DFT results

Within RPBE-D3//r²SCAN+rVV10, AlCl3 adsorbed on hydroxylated MgO(111), with 13.1 bridging OH per nm² (coverage 1.09 per nm², intact) (remark: not checked against measurements) is found to have an adsorption energy with respect to 1/2 Al2Cl6(g) of -2.24 eV.
Within B3LYP-D4/C-PCM, the second transition state in the aqueous cleavage of the Zn-O bond of Zn(OH)(H2O)2-OIn(OH)2(H2O) (a cluster model of an oxide of In, Ga, Zn or Sn, such as IGZO or ITO) by HF with H3O⁺ (3 further explicit waters, etchant at 1 mol/L, its parts already together, a path on which the metal first binds the new group; at this point: Zn-O breaks) is found to have a Zn–O(leaving group) distance of 3.273 Å and a magnitude of the imaginary wavenumber of 43 cm-1.
Within r²SCAN on r²SCAN+rVV10 geometries, a surface Ru atom (bonded to 9 Ru, and to C and Ru of the adsorbate; 0.2 Å above the adsorbate-free surface's top heavy atom; one of 2 alike) beside reacted RuCpEt(CO)2 (split into C8H10ORu (on Ru) and CO (on Ru)) on clean Ru(0001) (coverage 0.99 per nm²) (remark: other products may be lower) is found to have a ground-state QTAIM charge of Ru of 0.08 e, a net Bader charge of the core-ionized ruthenium atom, core-hole charge included of -0.22 e and an initial-state Ru 3d5/2 CLS range over like atoms (max − min) of 0.07 eV.
O-doped monolayer MoS2, O substituting for S at 0.7 nm⁻² (1.40 nm² cell) was studied in rev-vdW-DF2//r²SCAN+rVV10, where its shift of the vacuum level from the unmodified surface, relative to the potential deep in the slab equals 0.07 eV.
Within RPBE, an isolated Mg adatom on Ni(111) is found to have a shortest distance to an Ni atom at the transition state of the lowest-barrier hop of 2.48 Å, a vertical distance above the clean surface's outermost atom at the saddle of the minimum-barrier hop of 2.06 Å, a Bader charge at the transition state for the most favourable hop of 1.09 e and a magnitude of the adatom's Hirshfeld magnetic moment (spin only) at the easiest hop's transition state of 0.03 μB.
near-interfacial oxygen vacancy in the Al2O3/Al0.25Ga0.75N(0001) system (1.1 Å into the amorphous Al2O3 from interface 2, the N face, (000-1), of Al0.25Ga0.75N against Al2O3) was studied in TASK (remark: one site in one model; a metastable level in HSE06; a nearby site is lower; a lower state of another sort isn't counted; the defect moves or rebonds away from this site; a lower structure may be missing; the same calculation in HSE06 missed its lab check), where its (+2/+1) charge transition level above the VBM of Al0.25Ga0.75N equals 1.03 eV.
Within r²SCAN+rVV10 on rev-vdW-DF2 geometries, an ordered monolayer of the thiol C6HF5S (R-SH → RS* + H*, R = pentafluorophenyl, H* on a surface anion) on α-Al2O3 (surface orientation (0001), no adsorbates) (2.04 molecules per nm², 2 per cell) (remark: not checked against measurements; a surface atom has sunk, which raises the work function, and another form may be as low) is found to have a reaction energy per molecule relative to the uncoated surface and gas-phase molecules (negative = favorable) of -2.41 eV.
Hf2Zn (space group I4/mmm, tetragonal) was studied in rev-vdW-DF2 (remark: not checked against measurements), where its heat of formation at 298 K from harmonic phonons equals -0.176 eV atom⁻¹.